- Mo5Si3 (C2/c, monoclinic), Ga_Si center (next to 8 Mo and 2 Si), 1 of 12 replaced: r2SCAN meta-GGA energy of substitution 0.71 eV
- NbEuNaKO5 (P4/nmm, tetragonal), W_Nb center, 1 of 4 replaced: DFT (PBEsol) energy of substitution 0.56 eV